When V_O with NH added, near the amorphous Al2O3/amorphous InGaZnO4 interface (1.5 Å into the a-InGaZnO4 from interface 1) is calculated with HISS (remark: one site in one model; a nearby site is lower; a lower state of another sort isn't counted; a lower structure may be missing; not checked against measurements), the E_pass (N2 and H2 molecular references, < 0 if exothermic) at EF = E_midgap of amorphous InGaZnO4 is -0.33 eV and the reaction energy of defect + NH3 → passivated defect + H2 (negative if exothermic), Fermi level at mid-gap of amorphous InGaZnO4 is 0.90 eV.
When single rhodium adatom on suspended monolayer HfSe2 (1T polytype) without defects is calculated with RPBE on r2SCAN+rVV10 geometries (remark: not checked against measurements; may not be converged), the trans-sheet penetration energy barrier measured from the as-landed position is 1.46 eV.
When Mg/Si co-substituted AlN in the layered hexagonal phase, kept flat, with cation-site fractions of 4.17% and 4.17%, respectively (relaxed lattice parameters and positions (zero stress), one Al44Mg2Si2N48 SQS, no configurational averaging) is calculated with r2SCAN+rVV10, the volume per cation is 19.41 Å³ and the c-to-a ratio is 1.256.
When the CsCl-type NiAl(110) / 12.1 Cl atoms per nm² / CsCl-type NiAl(110) junction (listed from the bottom up, close-packed rows parallel) is calculated with DFT-r2SCAN (remark: an idealized interface; a lower structure may exist), the Bader charge transfer per unit area, Cl (positive when the Cl donates electrons) is -9.7 e/nm².
When AlH(acac) on Al/Ir-terminated IrAl(110) (acac: acetylacetonate) is calculated with rev-vdW-DF2 (remark: this method missed its lab check; a bond is so stretched that an adsorbate may be little more than its pieces), the E_form using solid Al and CH4, H2O and H2 gases as references is 1.00 eV.
When the gas-phase transition state leading from Si(CH3)3(OCH3) + HOSiH2OSiH2OH to Si(CH3)3(OSiH2OSiH2OH) + CH3OH (singlet path; second reactant: a molecular model of a pair of neighbouring silanols; surface modeled: silica) is calculated with ωB97X-D3(BJ), the imaginary-mode wavenumber (magnitude) is 276 cm⁻¹ and the net charge of the first reactant fragment from Hirshfeld population analysis is 0.17 e.
When the reaction Ti* + 4 CH3OH(g) → Ti vacancy holding 4 H + Ti(OCH3)4(g) at a top Ti atom (originally bonded to 5 O) on adsorbate-free anatase TiO2(101) (simulation cell with a 1.55 nm² cross-section parallel to the surface) is calculated with ωB97M-V//r2SCAN+rVV10 (remark: r2SCAN+rVV10 missed its lab check on which materials etch), the overall ΔE per removed atom is -0.53 eV.
When (1,3-cyclohexadiene)(p-cymene)ruthenium adsorbed on a full inhibitor layer of acetylacetone (enol) (bound by Hacac → C5H7O2* + ½ H2; 2.5 per nm²) on bare Ru(0001) (1.57 nm² cell, gas at 10 Pa) is calculated with transition-state theory on r2SCAN+rVV10 (remark: not checked against measurements; with estimated vibrations), the log10 of the fractional coverage of physisorbed or chemisorbed intact molecules in equilibrium with the gas at 250 °C, not counting reactions is -5.8.
We ran HSE06 on r2SCAN geometries on an extra K atom in organosilicate glass (SiCOH) with two methyl groups to three Si (Fermi level at mid-gap) (remark: not checked against measurements; the glass is a bond-switching model) and found that its energetically favored charge state is 1 e.
We ran DFT-PBEsol on perovskite-type SrTiO3 in which barium replaces 1 of the strontium atoms in 4 formula units ((001) layer, in-plane strain εxx = εyy = +2%, Pm space group) (remark: not checked against measurements; functionals give different space groups; for one orientation of the dopants) and found that its lowest zone-center optical phonon frequency of the 20-atom cell without LO-TO splitting is 43 cm⁻¹ and its highest Γ-point optical phonon frequency (20-atom cell, without LO-TO splitting) is 802 cm⁻¹.
We ran transition-state theory on optB88-vdW//r2SCAN+rVV10 on MoCl5 adsorbed on a full inhibitor layer of (dimethylamino)trimethylsilane (bound by SiMe3(NMe2) → SiC5H14N* + ½ H2; 2.0 per nm²) on pristine Mo(110) (cell footprint 1.54 nm², gas pressure set to 10 Pa) (remark: not checked against measurements; the inhibitors move aside, over an unknown barrier; with estimated vibrations) and found that its log10 of the fractional coverage of physisorbed or chemisorbed intact molecules in equilibrium with the gas at 400 °C, not counting reactions is 0.0.
When one Al-for-Si substitution 4.4 Å deep in tetragonal MoSi2(112) with Si termination is calculated with RPBE on rescaled rev-vdW-DF2 geometries (remark: the same calculation in rev-vdW-DF2 missed its lab check on pure metals), the formation energy of substitutional Al on the Si site (referenced to the elemental solids) is 0.18 eV.
When CH2C(O)CHC(CH2)O(ads) on Ni(111) is calculated with rev-vdW-DF2, the d_min(C–Ni), adsorbate C to surface Ni is 2.01 Å, the d_min(O–Ni), adsorbate O to surface Ni is 1.94 Å, the longest C–C bond in the adsorbed species is 1.47 Å and the d_max(C-O) within the adsorbate is 1.36 Å.
When gaseous Al(C5Me5)Me (name: methyl(pentamethylcyclopentadienyl)aluminium) is calculated with PBE0-D3(BJ)//ωB97X-D3(BJ) (remark: not checked against measurements), the vertical ionization potential is 5.56 eV, the AIE is 4.60 eV, the vertical first electron affinity is 0.18 eV, the adiabatic electron affinity (AEA) for forming the rearranged anion is 0.73 eV and the vertical electron detachment energy of the rearranged anion is 1.73 eV.
When the gas-phase dissociative electron attachment e⁻ + n-Si4H10 → SiH3SiHSiH2SiH3 + H⁻ (parent molecule: tetrasilane) is calculated with r2SCAN-D4//ωB97X-D3(BJ) (remark: not checked against measurements), the thermochemical reaction threshold ΔE(0 K) is 2.77 eV.
When a top Al atom (originally bonded to 3 N and 3 F) on AlN(0001), with three F for every four top Al atoms (1.33 nm² cell) is calculated with r2SCAN+rVV10 (remark: the polar slab has an unscreened field), the Al Bader charge is 2.57 e and the smallest bond length linking the aluminum atom to the surface is 1.96 Å.